Simulation summary

We ran PBEsol on ZrSi5Ge5C (Cm) and found that its mean distance from the Zr site to its 2 nearest neighbours is 2.210 Å.